{"formula": "Hf2 Pd1 Pt3", "sg": "P4mm, #99", "xc": "DFT-r2SCAN", "permittivity at 633 nm (ε1)": 4.1, "permittivity at 633 nm (ε2)": 11}
{"formula": "Cr1 W5", "sg": "Cmmm, #65", "xc": "DFT-r2SCAN", "permittivity at 633 nm (ε1)": 3.2, "permittivity at 633 nm (ε2)": 24}